Crystal & Space group & System & Method & Remark & Result \\
\hline
Mo & Im$\bar{3}$m, cubic & [010] step on the (100) surface, non-reconstructed (701) vicinal slab, 1 ML step height, 10.9 Å terrace width & LDA on rescaled PBEsol geometries & rough, as it depends on the slab's thickness; such dipoles came out smaller than the few measured ones & step dipole moment per repeat unit (positive when it reduces the work function) 0.026 D \\
low quartz (SiO$_{2}$) & - & vacancy–As complex ($\mathrm{Vac_{O}}$–$\mathrm{As_{Si}}$), charge 0, spin 1/2, about C1 symmetry, nucleus: O with 2 Si at 1.62 Å, 1.62 Å from the atom with the most spin, the higher in isotropic coupling's size of 2 such & DD-PBE0 on HSE06 geometries & - & isotropic hyperfine interaction with the oxygen-17 nucleus -63.4 MHz; ¹⁷O dipolar hyperfine coupling T (A∥ = a$_{iso}$ + 2T) -11.1 MHz; nuclear quadrupole coupling constant of ¹⁷O -5.05 MHz; ∫(ρ↑ − ρ↓) dV over the atom's Voronoi cell 0.068 electrons \\
amorphous InGaZnO$_{4}$ with a low mass density of 5.24 g cm⁻³ & - & O atom (bonded to 1 In and 2 Ga; 3.82 Å from the defect) at an O vacancy (charge +2; the missing O was bonded to 2 Ga and 1 Zn; nearest metals Zn at 1.7 Å, Ga at 2.6 Å, Ga at 2.8 Å, Ga at 3.6 Å and Ga at 3.7 Å) & DFT (r2SCAN) & such values missed their lab check; a learned potential made the glass; includes a lasting rearrangement of the glass & nuclear quadrupole coupling constant C_Q of ¹⁷O 4.43 MHz; quadrupolar asymmetry 0.18 \\
gas-phase reaction Hf(CH3O)(MeCp)2(CH3) + cyclo[NHSiH2NHSiH2] → Hf(NHSiH2NHSiH2CH3)(CH3O)(MeCp)2 & - & second reactant: a molecular model of a silazane ring of two Si; surface modeled: silicon nitride & ωB97X-D3(BJ) & a structure keeps a stray imaginary mode & second reactant's reacting Si–N bond length 1.73 Å; MBO of the reacting Si–N bond in reactant 2 1.05; Hirshfeld charge of the reacting Si atom in the second reactant 0.42 e \\
thermal ALD of Ru on Ru(0001) from RuF5, then Si2H6 & - & doses: 10 Pa for 2 s then 100 Pa for 10 s, with 5 s purges & a mean-field microkinetic model on rev-vdW-DF2 (worse than guessing on published processes) & this model missed its lab check; some by-products' volatility is assumed; rests on which adsorbates are assumed to crowd each other; the film may be impure; by-products leave only because the model's crowding weakens their binding & high-temperature end of the ALD window for a scan from 50 to 400 °C 400 °C \\
CuAl & C2/m, monoclinic & Al self-interstitial, β = 125° & DFT (r2SCAN) & this method missed its lab check on diffusion in compounds; its lowest form is Al on Cu's site plus Cu interstitial; the path runs obliquely to this direction & E$_{m}$ (∥ a) 1.28 eV; activation energy for diffusion along a (formation + migration), stoichiometric crystal at 300 °C 2.17 eV; migration energy along a, referenced to the lowest-energy metastable state on the migration path 0.63 eV \\
Si(100)-(2×1) with Cl-saturated dimers (1 Cl on each dimer Si) & - & one impact of a neutral 25 eV Ar atom, incident along the normal, on a line that passes 0.51 Å from Cl 1.9 Å above the top and 0.27 Å from Si at the top, slab at 0 K, at the moment of the greatest force on the projectile & PBEsol on r2SCAN geometries & not checked against measurements; one trajectory, not a mean & potential energy V (zero for the slab at rest with the projectile far away) 11.47 eV \\
bare TiN(100) slab & - & reaction HfCp(NMe2)3 → Hf(C5H5)(NMe2)2* + NMe2* (HfCp(NMe2)3 = (cyclopentadienyl)tris(dimethylamido)hafnium), 1.16 nm² periodic slab model & rev-vdW-DF2//r2SCAN+rVV10 & not checked against measurements & reaction energy with the products still adsorbed and the surface annealed, referenced to the separated reactants -1.86 eV \\
t-phase Hf$_{0.5}$Zr$_{0.5}$O$_{2}$ (P42/nmc) with 3.12% Ca (cation-site basis) and 1.56% compensating O vacancies (O-site basis) & - & lattice-matched to the polar phase's (111) plane under -2% biaxial strain, own minimum-energy orientation, cation disorder from a single Zr$_{16}$Hf$_{15}$CaO$_{63}$ SQS & r2SCAN+rVV10 & the tetragonal cell is distorted, and is tetragonal only on average & average effective coordination number of Ca 6.5; average bond distance of Ca to its bonded neighbors 2.314 Å; average effective coordination number of Hf 6.6; average bond distance of Hf to its bonded neighbors 2.123 Å; average effective coordination number of Zr 6.7; average bond distance of Zr to its bonded neighbors 2.147 Å \\
monoclinic (P21/c) ZrO2 with Se on 6.25% of the anion sites & - & stress-free, Zr32O60Se4 cell & r2SCAN+rVV10 & - & density ρ 6.027 g/cm^3; effective frequency of the polar phonons 315 cm-1 \\
GaAs & - & Ga-site Cr, net charge: -1, number of unpaired electrons: 4 & HSE06 (partly with r2SCAN force constants) + T-matrix & not checked against measurements; the defect's scattering is probably a little low; a weak resonance can come from the cell's size; leaves out scattering by the defect's spin or reorientation; rough, as its electronic state depends on the k-points & resonant frequency of phonon–defect scattering 1.1 THz \\
Pt$_{5}$SnP & P4/mmm, tetragonal & r2SCAN lattice parameters and atomic positions & r2SCAN + Boltzmann transport with a constant mean free path & not checked against measurements; the lattice has imaginary phonons at 295 K in one or more functionals & transverse Lorentz-force magnetoresistance Δρ/ρ (mean over three axes, B × MFP = 100 T nm) 0.70 %; transverse Lorentz-force magnetoresistance Δρ/ρ (mean over three axes, B × MFP = 1000 T nm) 28 %; orbital contribution to the longitudinal magnetoresistance at Bλ = 100 T nm, averaged over x, y and z 0.34 %; orbital contribution to the longitudinal magnetoresistance at Bλ = 1000 T nm, averaged over x, y and z 13 % \\
aqueous reaction SiF3(N(SiH3)2) + H3PO4 → SiF3(OP(O)(OH)2) + SiH3(NHSiH3) & - & 1 M in pure H2O, no dissociation, no explicit solvent waters & ωB97M-V/SMD//B3LYP-D4 & checked against only a few measurements & reaction free energy at 25 °C -13.8 kJ mol⁻¹; ΔE$_{rxn}$ (electronic) -10.4 kJ mol⁻¹ \\
IrAl(110), Al/Ir-terminated: cyclo[C(CCH)CHCHCHCH]* → cyclo[C(CCH)CCHCHCH]* + H* & - & - & harmonic transition-state theory on rev-vdW-DF2 & this method missed its lab check on barriers & log10 of the rate constant of the forward reaction in s⁻¹ at 200 °C 8.5; log10 of the rate constant of the forward reaction in s⁻¹ at 300 °C 9.3; log10 of the rate constant of the forward reaction in s⁻¹ at 400 °C 9.9; log10 k$_{b}$ (s⁻¹ per site, unit coverages) at 300 °C 6.9 \\
the aqueous cleavage of the Si-O bond of Si(CH2CH2CF3)(OH)2-OSiH3 (a cluster model of a low-k film or a silane's monolayer) by F⁻ & - & 3 further explicit waters, etchant at 1 mol/L, associative path & LC-ωPBE-D3(BJ)/SMD//B3LYP-D4 & this method missed its lab check; the change with temperature is unreliable & lg(k/s⁻¹) per bond from Eyring theory at 80 °C and c(etchant) = 1 mol/L -0.3 \\
gaseous HfCp2Br & - & name: bromobis(cyclopentadienyl)hafnium & r2SCAN-D4//ωB97X-D3(BJ) & not checked against measurements & vertical IP 6.04 eV; adiabatic ionization energy 6.00 eV; vertical first electron affinity 0.25 eV; adiabatic EA 0.51 eV; vertical electron detachment energy of the anion 0.60 eV \\
initially pristine α-Al$_{2}$O$_{3}$(0001) with HBr adsorbed at 5.1 nm⁻² & - & in-plane supercell area: 1.37 nm2 & r2SCAN+rVV10 & from a provisional projection & baseline mean ICOHP per surviving Al–O back bond, prior to modification, surface Al that goes on to bond 1 added Br -6.94 eV; mean ICOHP of the intact Al–O back bonds after modification, for surface Al bonded to 1 added Br -5.64 eV \\
amorphous Si3N4 with 4.3 NH2 and 4.3 NH per nm² & - & reaction N-H* + TiCl4 → N-TiCl3* + HCl at a full inhibitor layer of acetic acid (bound by AcOH + NH2* → C2H3O2* + NH3; 4.3 per nm²), less one molecule per cell,, 1.16 nm² cell & r2SCAN+rVV10 & one patch of a glass that a learned potential made; the slab has a lower form & Bader charge of the reacting N atom at the transition state -1.98 e; Bader charge of the reacting H atom at the transition state 0.43 e; Bader charge of the reacting Ti atom at the transition state 2.13 e; Bader charge of the reacting Cl atom at the transition state -0.57 e \\
a-HfO$_{2}$ slab with 6.7 surface OH per nm² & - & reaction O-[C6H11]* + Ru(EtCp)2 → O-Ru(EtCp)* + [C6H11]EtCp (Ru(EtCp)2 = bis(ethylcyclopentadienyl)ruthenium) at a full inhibitor layer of 3-hexyne (bound by hexyne + H* → C6H11*; 2.5 per nm²), less one molecule per cell,, 1.19 nm² surface unit cell, gas-phase pressure of 10 Pa & transition-state theory on ωB97M-V//r2SCAN+rVV10 & not checked against measurements; crowded by its periodic images; one patch of a glass that a learned potential made; with estimated vibrations & log₁₀ of the net reaction rate per surface site (s⁻¹) at 150 °C, side reactions ignored -35.1; log₁₀ of the net reaction rate per surface site (s⁻¹) at 250 °C, side reactions ignored -28.7; log₁₀ of the net reaction rate per surface site (s⁻¹) at 350 °C, side reactions ignored -24.4 \\
gas-phase DEA pathway of InCl$_{3}$(PH$_{3}$) with InCl$_{3}$⁻ as the ionic fragment and PH$_{3}$ as the neutral fragment & - & - & PBE0-D3(BJ)//ωB97X-D3(BJ) & not checked against measurements & thermochemical threshold at 0 K -1.71 eV \\
the reaction SiH3* → SiH2* + H* on Mo/Si-terminated tetragonal MoSi2(110) & - & - & r2SCAN+rVV10//rev-vdW-DF2 & the same calculation in rev-vdW-DF2 missed its lab check & activation barrier relative to the adsorbed reactant 0.22 eV \\
CuAl$_{2}$ & I4/mcm, tetragonal & oxygen trapped by the aluminum vacancy, O in 3-fold Al coordination & PBEsol on rescaled r2SCAN geometries & not checked against measurements & binding energy E$_{b}$ between the vacancy and the O interstitial (zero-point vibrations omitted, positive if binding is favourable) 0.29 eV; trapping energy of interstitial oxygen at the vacancy (positive if trapping is favourable, including r2SCAN zero-point energy) 0.29 eV \\
the gas-phase protolysis Rh(MeCp)(chd) + HCl → Rh(chd)Cl + MeCpH & - & MeCpH: 1-methylcyclopentadiene, chd: 1,3-cyclohexadiene & r2SCAN-D4//ωB97X-D3(BJ) & the same calculation in ωB97M-V missed its lab check on activation energies; the saddle lies below the separated products & Δ‡H at 298 K (singlet PES, referenced to separated reactants) 66.8 kJ mol⁻¹ \\
layer of H adatoms on the (110) surface of NiAl with mixed Al-Ni termination & - & periodic surface cell of 0.94 square nanometres & rev-vdW-DF2 & the surface itself rearranges & WF at 21.3 per nm² 4.57 eV; mean atoms-in-molecules (Bader) net charge per adsorbate at 21.3 per square nanometre -0.51 e; WF at 23.4 per nm² 4.74 eV; mean atoms-in-molecules (Bader) net charge per adsorbate at 23.4 per square nanometre -0.52 e \\
H on O's site in a stack of orthorhombic Hf0.5Zr0.5O2 between W(001) electrodes with 6.0 more O per nm² & - & 1.2 Å from the electrode's outer plane at interface 1, at a site bonded to 1 W + 2 Zr, 7.5×10¹³ per cm² & hybrid DFT (HSE06) & one site in one model; the defect moves or rebonds away from this site; includes another atom's leaving its site; includes a wider rearrangement of the stack; only its sign was checked against measurements & ΔΦ$_{e}$, positive for increasing effective work function -0.09 eV \\
breaking of the Si–C bond in Si(CH$_{2}$SiH$_{3}$)(OH)$_{2}$-CH$_{2}$SiH$_{3}$ (model cluster for SiC or SiCO) by aqueous HF & - & 3 extra explicit H2O, [etchant] = 1 M, dissociative mechanism & ωB97M-V/C-PCM//B3LYP-D4 & this method missed its lab check & effective activation Gibbs energy at 25 °C (maximum rise above the lowest preceding minimum, reactants included) 154.8 kJ mol⁻¹; lg(k/s⁻¹) per bond from Eyring theory at 25 °C and c(etchant) = 1 mol/L -14.3 \\
HfSiO$_{4}$ & I4$_{1}$/amd, tetragonal & Si-on-Hf antisite defect, charge -1, spin 1/2, about C1 symmetry, nucleus: O with 1 Si at 1.60 Å and 1 Hf at 2.15 Å, 2.41 Å from the atom with the most spin & r2SCAN on HSE06 geometries & - & nuclear quadrupole coupling constant of ¹⁷O 2.56 MHz; ∫(ρ↑ − ρ↓) dV over the atom's Voronoi cell 0.064 electrons \\
vacancy-compensated Si-doped zinc-blende GaN (Si on 6.25% and vacancies on 2.08% of cation sites) & - & no applied stress, one SQS realization with cell contents Ga$_{44}$Si$_{3}$N$_{48}$ & r2SCAN+rVV10 & - & volume per cation 22.29 Å^3 \\
perovskite (SrTiO$_{3}$)_8 containing 4 Sr-site La and 4 Ti-site Sc & - & single stress-free SQS cell, P1 & DD-PBE0 on r2SCAN+rVV10 geometries & not checked against measurements & theoretical band gap 4.23 eV \\
an isolated pair of neutral Cl and Pt atoms & - & lowest electronic state found, the interaction energy over the bare nuclei's repulsion & scalar-relativistic r2SCAN & not checked against measurements & screening function at r = 0.7 Å 0.0221; screening function at r = 0.8 Å 0.0151; screening function at r = 0.9 Å 0.0103 \\
substitution step from [Sn(OH)$_{4}$(H$_{2}$O)$_{2}$] + H$_{3}$PO$_{4}$ to [Sn(H$_{2}$PO$_{4}$)(OH)$_{3}$(H$_{2}$O)$_{2}$] + H$_{2}$O in water & - & ligand, in any protonation state: phosphate & r2SCAN-D4/SMD//B3LYP-D4 with no outer waters & not checked against measurements, and ωB97M-V/SMD's mean absolute error on binding constants is 8.1 log units & decadic logarithm of K$_{eq}$ at 25 °C 7.6 \\
hydroxylated MgO(111) surface with 13.1 bridging OH groups per nm² & - & C atom (in C5H5Mg; bonded to H, 2 C and Mg; one of 5 alike) of the adsorbed product of the step O-H* + MgCp2 → O-Mg(C5H5)* + CpH, adsorbed at an areal density of 1.09/nm² & HSE06 ΔSCF on r2SCAN+rVV10 geometries & not checked against measurements; the product may have lower forms & C 1s BE shift from Cp2Mg vapor (reference atom: C bonded to H, 2 C and Mg) -2.59 eV \\